Calculated properties

Crystal & Case & Functional & Remark & Polarization switching barrier starting from the polar form [meV per 5-atom cell] & Energy barrier for back-switching from the reversed polarization [meV per 5-atom cell] \\
\hline
monolayer α-In2Se3-type Ga2SSe2 whose planes run S, Ga, Se, Ga, Se from the bottom & fixed-lattice uniform reversal, polar form with bottom tetrahedral metal & DFT-r2SCAN & not checked against measurements & 76.72 & 46.49 \\
α-In2Se3-type monolayer of GaInS3 (S-Ga-S-In-S from the bottom) & fixed-lattice uniform reversal, polar form with bottom tetrahedral metal & DFT (LDA) & not checked against measurements & 454.83 & 13.11 \\